formula	case	method	remark	reaction energy (each species adsorbed separately) [eV]
the reaction HCOOH* → HCOO* + H* on Mo(110) precovered with 1.8 CH2CHCHCH2 per nm²	1.12 nm² cell	r2SCAN+rVV10//rev-vdW-DF2	not checked against measurements; the layer has a lower arrangement that the search missed	-1.62
the reaction Al(N(CH3)2)2F* → Al(N(CH3)2)2* + F* on Al-terminated D023-ZrAl3(110)	-	RPBE//rev-vdW-DF2	this method puts whole depositions too far uphill	0.23
the reaction Pt(cyclo[CCHCHCHCH])(CH3)3* → Pt(CH3)3* + cyclo[CCHCHCHCH]* on Pt(111)	-	rev-vdW-DF2	this method puts whole depositions too far uphill; an adsorbate's ring lies on the surface, and has nearly left its metal; a pose with a barely broken bond is lower	-0.04
CHCCHCHCO(a) → CHCHCCH(a) + CO(a) on the iridium (100) surface	-	RPBE//rev-vdW-DF2	not checked against measurements	-0.98